DFT results

crystal & space group & theory & volume per atom [A^3/atom] \\
\hline
Li$_{3}$Cr$_{2}$PaSe$_{6}$ & C2/m, monoclinic & r2SCAN & 20.6 \\
dichromium carbide & Pnma, orthorhombic & r2SCAN & 9.3 \\
Sr$_{2}$PdGe$_{2}$ & C2/m, monoclinic & r2SCAN & 25.9 \\
Zr3CBi & Cmmm & r2SCAN & 20.1 \\